Computed values

Calculations on Al₂CaPd₃ (#191) with r²SCAN yield a Pd–Al nearest-neighbor distance of 2.54 Å and a Ca–Al nearest-neighbor distance of 3.24 Å.

With r²SCAN, we obtain for As₂Cu₂KNa₃ (#6) a per-atom electron population of the occupied As(4p) states of 4.6 and an As 4p-band center vs. VBM (occupied states) of -1.81 eV.